Computed values

1. carbon ditelluride in #60, under biaxial strain of -1.6% in the (001) plane: rVV10 (remark: doubtful) conduction-band effective mass 0.54 m₀
2. rhombohedral tetraaluminium tricarbide, [1-100]–[11-20] shear strain: +1.2%: r2SCAN conduction-band effective mass 0.35 m₀